- CrNaF3 in Cmcm, orthorhombic: PBE+U maximum atom-resolved spin moment 3.618 Bohr magnetons